r2SCAN run on trigonal Li2SrSiO4 (lithium strontium orthosilicate) [P3121, #152], (10-10) surface plane finished: E_surf = 1.0 J/m2
r2SCAN run on trigonal Pt3Be2 [P-3m1, #164], (0001) surface plane finished: E_surf = 2.2 J/m2